DFT results

DFT-PBEsol gives Co3PtSi8 (Pm-3m) a bulk modulus of 180 GPa.